MACE-MPA-0 (machine-learned potential) predicts that ordered Mg₀.₅Hg₀.₂₅Zn₀.₂₅O (I4mm, no. 107) has a ΔHf of -1.75 eV per atom.
optB86b-vdW predicts that WNb₂ReS₈ (P6̄m2, no. 187) (remark: doubtful: it includes the strain energy of another functional's geometry) has a ΔHf of -0.97 eV per atom.
PBEsol gives AgCu₂In (F4̄3m, no. 216) a ΔHf of 0.05 eV per atom.
r²SCAN+rVV10 predicts that WSSe (R3m, no. 160) (remark: doubtful: it includes the strain energy of another functional's geometry) has a ΔHf of -0.77 eV per atom.
PBE predicts that Hf₄Pt₇Ge₆ (Im3̄m, no. 229) has a ΔHf of -0.63 eV per atom.
PBEsol gives Li16Ta2N8O (R-3) a ΔHf of -1.12 eV per atom.
SevenNet-l3i5 (machine-learned potential) predicts that Pd₆Ge₂Si (P6̄2m, no. 189) (P6̄2m ordered phase, 42% dissimilar pairs) has a ΔHf of -0.58 eV per atom.
r²SCAN+rVV10 gives ordered Si₃.₅Ge₀.₅C₃ (R3m, no. 160) a ΔHf of -0.14 eV per atom.
PBE gives ordered CsPbBr₁.₅I₁.₅ (Pmmm, no. 47) a ΔHf of -1.26 eV per atom.
LDA gives HfWO₅ (Pmm2, no. 25) (remark: doubtful: it includes the strain energy of another functional's geometry) a ΔHf of -2.88 eV per atom.
PBE predicts that MnFePtNi₉ (P3m1, no. 156) has a ΔHf of -0.08 eV per atom.
PW91 gives CrFeRh4Ge2 (R-3m) (remark: doubtful: it includes the strain energy of another functional's geometry) a ΔHf of -0.24 eV per atom.